Crystal, Space group, System, Theory, Remark, Result
Sr2Ta2O7, Cmc21, electrons, r²SCAN + SOC, -, highest power factor over relaxation time (300 K) 4.3 ×10¹⁰ W/(m K² s); highest power factor over relaxation time (600 K) 9.0 ×10¹⁰ W/(m K² s); highest power factor over relaxation time (900 K) 18 ×10¹⁰ W/(m K² s)
Na3MoO3F3, R3, at 300 K, r2SCAN, -, median free path (heat carriers) 14 nm; median speed (heat carriers) 2.6 km/s; median lifetime (heat carriers) 4.9 ps
glaserite-type K1.5Na0.5SeO4, -, holes, r²SCAN + SOC, "The holes are so heavy that they may hop rather than move in bands, which the calculation assumes", Seebeck coefficient at 600 K (doping 1e+18 per cm³) 875 μV/K; Seebeck coefficient at 600 K (doping 1e+19 per cm³) 677 μV/K; Seebeck coefficient at 600 K (doping 1e+20 per cm³) 479 μV/K; Seebeck coefficient at 600 K (doping 1e+21 per cm³) 280 μV/K
InAsO4, I41/amd, at 600 K, r2SCAN, -, lattice thermal conductivity (a) 3.0 W/(m K); lattice thermal conductivity (b) 3.0 W/(m K); lattice thermal conductivity (c) 3.8 W/(m K)